Computed values

According to DD-PBE0 on HSE06 geometries, F on O's site next to interstitial H in HfO2 in Pca21 (charge -1, spin 1/2, on the O site with 3 Hf at a mean 2.10 Å, about C1 symmetry, nucleus: Hf with 7 O at 2.03 to 2.26 Å, 5.88 Å from the atom with the most spin) (remark: hardly checked against measurements for such a metal; this charge is never the stable one; the electron may be partly the host's own; the orbital term is left out, and may be large; the isotropic part lacks core polarization) has an isotropic ¹⁷⁷Hf hyperfine coupling a of 24.0 MHz and an axial ¹⁷⁷Hf hyperfine coupling b (A∥ = a + 2b) of 0.45 MHz.